| Compound | Case | Functional | Remark | Potential energy (relative to the slab at rest and the projectile far away) [eV] |
|---|---|---|---|---|
| amorphous SiO2 with 1.4 free OH per nm² | one impact of a neutral 5 eV F atom, incident along the normal, aimed at a point 0.1 Å from the highest Si atom, on a line that passes 1.28 Å from O at the top and 1.96 Å from H 0.1 Å above the top, slab at 0 K, at the moment of the greatest force on the projectile | r2SCAN+rVV10 on r2SCAN geometries | not checked against measurements; one trajectory, not a mean; a learned potential made the glass | 1.81 |
| reconstructed adsorbate-free β-Si₃N₄(0001) | one impact of a neutral 50 eV Ar atom, incident along the normal, aimed at a point 0.1 Å from the middle of the widest gap between the top atoms, on a line that passes 0.24 Å from N 1.7 Å below the top and 1.54 Å from Si 1.9 Å below the top, slab at 0 K, at the moment of the greatest force on the projectile | RPBE on r2SCAN geometries | not checked against measurements; one trajectory, not a mean | 12.75 |
| Mo(110) + 0.5 ML O (3-fold hollow, 2×1) | one impact of a neutral 50 eV Ar atom, incident at 75° from the normal, on a line that passes 1.77 Å from O 1.1 Å above the top and 0.94 Å from O 1.1 Å above the top, slab at 0 K, at the moment of the greatest force on the projectile | r2SCAN | not checked against measurements; one trajectory, not a mean | 4.99 |
| Br-Si(100)(2×1) with one Si-Br bond on each dimer atom | one impact of a neutral 50 eV Ar atom, incident along the normal, aimed at a point 0.1 Å from the highest Si atom, on a line that passes 0.77 Å from Br 2.1 Å above the top and 0.10 Å from Si at the top, slab at 0 K, at the moment of the greatest force on the projectile | PBEsol on r2SCAN geometries | not checked against measurements; one trajectory, not a mean | 24.55 |
| fluorinated monoclinic HfO2(-111), with 18.3 F per nm² | one impact of a neutral 50 eV Ne atom, incident along the normal, aimed at a point 0.1 Å from the highest Hf atom, on a line that passes 0.54 Å from F 1.8 Å above the top and 0.10 Å from Hf at the top, slab at 0 K, at the moment of the greatest force on the projectile | HSE06 on r2SCAN geometries | not checked against measurements; one trajectory, not a mean | 19.74 |
| pristine ruthenium (0001) surface | one impact of a neutral 5 eV Cl atom, incident along the normal, on a line that passes 0.77 Å from Ru at the top and 1.30 Å from Ru 2.0 Å below the top, slab at 0 K, at the moment of the greatest force on the projectile | r2SCAN+rVV10 on r2SCAN geometries | not checked against measurements; one trajectory, not a mean | 1.71 |
| Cl-terminated Si₀.₅Ge₀.₅(100)-(2×1) (one Cl per dimer atom) | one impact of a neutral 15 eV Ar atom, incident along the normal, aimed at a point 0.1 Å from the middle of the widest gap between the top atoms, on a line that passes 1.85 Å from Ge 1.2 Å below the top and 0.23 Å from Ge 2.5 Å below the top, slab at 0 K, at the moment of the greatest force on the projectile | r2SCAN | not checked against measurements; one trajectory, not a mean | 11.19 |